Calculated properties

The (10-10) facet of Sr₂Au₃Al₆ in P-62m, hexagonal (d_slab = 13.7 Å) was studied in r²SCAN+SOC (remark: doubtful), where its near-Fermi-level density of states (DOS, window half-width ≈ 0.2 eV) equals 0.441 states/eV per atom.

Within optB88-vdW, the (10-10) facet of PdRhSe₃ in R-3, rhombohedral (d_slab = 7.3 Å) is found to have a near-Fermi-level density of states (DOS, window half-width ≈ 0.2 eV) of 0.580 states/eV per atom.

The (110) facet of Mg₄GaSn₅ in P4/mmm, tetragonal (d_slab = 7.1 Å) was studied in LDA, where its near-Fermi-level density of states (DOS, window half-width ≈ 0.2 eV) equals 0.480 states/eV per atom.

The (100) facet of Pt₄Si in P4/nmm, tetragonal (d_slab = 5.9 Å) was studied in HSE06 (remark: doubtful), where its near-Fermi-level density of states (DOS, window half-width ≈ 0.2 eV) equals 0.569 states/eV per atom.

The (001) facet of FeZn₂ in I4₁/amd, tetragonal (d_slab = 10.9 Å) was studied in r2SCAN, where its near-Fermi-level density of states (DOS, window half-width ≈ 0.2 eV) equals 0.485 states/eV per atom, its spin polarisation in the vicinity of the Fermi level equals -29.03 % and its highest spin moment of any atom equals 2.927 μ_B.

MnFeGe in Pmmn was studied in HSE12s, where its near-Fermi-level density of states (DOS, window half-width ≈ 0.2 eV) equals 0.414 states/eV per atom, its spin polarisation in the vicinity of the Fermi level equals -19.13 % and its highest spin moment of any atom equals 4.130 μ_B.

Within LDA, the (11-20) facet of HfTa₂NbC₄ in R3m, rhombohedral (d_slab = 4.8 Å) is found to have a near-Fermi-level density of states (DOS, window half-width ≈ 0.2 eV) of 0.632 states/eV per atom.

Within PBEsol, the (010) facet of Zr₈CN₂ in C2/m, monoclinic (d_slab = 7.7 Å) is found to have a near-Fermi-level density of states (DOS, window half-width ≈ 0.2 eV) of 0.902 states/eV per atom.

Within LDA, MnTe₂ in P-3m1, trigonal is found to have a near-Fermi-level density of states (DOS, window half-width ≈ 0.2 eV) of 0.781 states/eV per atom, a mean carrier speed at the Fermi energy of 3.217 10⁵ m/s, a spin polarisation in the vicinity of the Fermi level of -48.71 % and a highest spin moment of any atom of 2.406 μ_B. When MnTe2 (cubic, Pa-3) is measured, the ordered moment is 5 μB (for Mn, 4.2 K).

Within PBEsol, the (001) facet of InAu₃Sn in Pmmn, orthorhombic (d_slab = 9.8 Å) is found to have a near-Fermi-level density of states (DOS, window half-width ≈ 0.2 eV) of 0.404 states/eV per atom.

Within HSE06, the (0001) facet of hcp Sn (d_slab = 21.3 Å) is found to have a near-Fermi-level density of states (DOS, window half-width ≈ 0.2 eV) of 0.513 states/eV per atom.

SrIn5 in P6/mmm was studied in r²SCAN+rVV10, where its near-Fermi-level density of states (DOS, window half-width ≈ 0.2 eV) equals 0.465 states/eV per atom.

Within r²SCAN-L, Sc₂PdCuAl₄ in Amm2, orthorhombic is found to have a near-Fermi-level density of states (DOS, window half-width ≈ 0.2 eV) of 0.316 states/eV per atom.

The (010) facet of Ba₆Mg₅Ag in Cmmm, orthorhombic (d_slab = 9.0 Å) was studied in HISS (remark: doubtful), where its near-Fermi-level density of states (DOS, window half-width ≈ 0.2 eV) equals 1.007 states/eV per atom.

The (10-11) facet of Ag₂Al₃ in R-3m, rhombohedral (d_slab = 7.6 Å) was studied in r²SCAN+D4, where its near-Fermi-level density of states (DOS, window half-width ≈ 0.2 eV) equals 0.310 states/eV per atom.

Within r2SCAN, Ta2NbGa2 in P4/mbm is found to have a near-Fermi-level density of states (DOS, window half-width ≈ 0.2 eV) of 0.322 states/eV per atom.